First-principles data

Heusler MnPd₂In / PET-OMat-S (machine-learned potential) (remark: without LO-TO splitting) / highest-frequency Γ mode without LO–TO splitting: 173 1/cm
Cd5ZnTeS3Se2 in Cm / DFT (PBEsol) / computed VBM–CBM gap: 0.16 eV
Pt₂ZnGa₂ in P3̄m1 / TM / mean atomic volume: 16.0 A^3/atom
Cu2AgSbTe4 in C2/m / r2SCAN meta-GGA / mean atomic volume: 25.6 A^3/atom
Cd₃HgSTe₃ in R3m / Stillinger-Weber (force field) / Voigt–Reuss–Hill shear modulus: 21.26 GPa / aggregate Young's modulus Y (VRH): 55.35 GPa / second-order elastic constant C11: 76.90 GPa / second-order elastic constant C12: 32.27 GPa / second-order elastic constant C13: 29.77 GPa / second-order elastic constant C33: 81.33 GPa
Ta₃HfV₂C₆ in P4mm / DFT (PBEsol) / lowest zone-centre optic mode frequency (negative when imaginary): 84.20 1/cm
Y₂Cu₂Te in P6̄m2 / HSE06 hybrid DFT / average DOS within approximately ±0.2 eV of the Fermi level: 0.533 states/eV per atom
CdAlSbSe in R3m / HSE06 hybrid DFT / computed VBM–CBM gap: 1.23 eV
InSbS₃ in C2/m, (100) in-plane biaxial strain of +1%, no out-of-plane cell relaxation / HSE06+D3(BJ) / computed VBM–CBM gap: 1.67 eV
InGa₆P₇ in I4̄m2 / GFN1-xTB (tight binding) / Voigt–Reuss–Hill shear modulus: 37.71 GPa / aggregate Young's modulus Y (VRH): 96.13 GPa / second-order elastic constant C11: 127.0 GPa / second-order elastic constant C12: 31.78 GPa / second-order elastic constant C13: 53.73 GPa / second-order elastic constant C33: 107.0 GPa
ZrMnCoGe in F4̄3m / WC (remark: without LO-TO splitting) / highest-frequency Γ mode without LO–TO splitting: 247 1/cm
ZnCdAt4 in P2221, 2 + 2 superlattice / r2SCAN meta-GGA / mean atomic volume: 44.3 A^3/atom
Na2TlSbSe4 in I-42m / HSE06 hybrid DFT / computed VBM–CBM gap: 2.60 eV
Sr₂PdSe in R3̄m / r²SCANh / computed VBM–CBM gap: 1.25 eV
ordered Rb₀.₅K₂.₅P in P3m1, (0001) in-plane biaxial strain of +1.5%, no out-of-plane cell relaxation / HSE06 hybrid DFT (remark: without LO-TO splitting) / highest-frequency Γ mode without LO–TO splitting: 173 1/cm
Zn4S3Te in R3m, -4.5% uniaxial strain along [0001] / r2SCAN meta-GGA / lowest zone-centre optic mode frequency (negative when imaginary): 39.78 1/cm
RuPdNi₂Si₂ in P4mm / MACE-MPA-0 (machine-learned potential) / bulk modulus B_0: 192 GPa
RuNi₂Cu in P6̄m2, under uniaxial strain of -1.5% in the [11̄00] direction / HSE06 hybrid DFT / average DOS within approximately ±0.2 eV of the Fermi level: 0.626 states/eV per atom / average Fermi velocity: 5.032 10⁵ m/s
SnO in Pmn21, -2% biaxial strain in the (001) plane / rVV10 / elastic strain energy: 2.571 meV atom⁻¹ / mean in-plane stress σ_∥ (positive = tensile): -1.061 GPa
CaMgAgAlS₄ in I4̄ / v2-sregTM / computed VBM–CBM gap: 2.40 eV
SbSO in I4/mmm, under uniaxial strain of +2% in the [110] direction / PET-MAD-S 1.6 (machine-learned potential) (remark: without LO-TO splitting) / highest-frequency Γ mode without LO–TO splitting: 529 1/cm
Mg2Ta2O7 in C2/m / HSE06 hybrid DFT / bulk modulus B_0: 113 GPa
Ta₅Pd₂ in I4/mmm, (001) in-plane biaxial strain of +2.4%, no out-of-plane cell relaxation / EAM (force field) (remark: without LO-TO splitting) / highest-frequency Γ mode without LO–TO splitting: 140 1/cm
Pt₂CdB in P3̄m1 / DFT (PBEsol) / ρ_calc: 14.89 g/cc / average nearest-neighbor distance: 2.347 Å / a: 3.053 Å / unit-cell edge length c: 7.095 Å / average nearest-neighbor distance at the 6-coordinate Cd site: 2.887 Å